We ran DFT (PBEsol) on Ge3SnO8 (C2/m) and found that its atomic volume is 10.1 Å^3/atom.